Yb2MgOsO6 [R-3]
functional: r2SCAN
Vzz(Os): -6.77 ×10²¹ V/m²
ηQ(Os): 0.03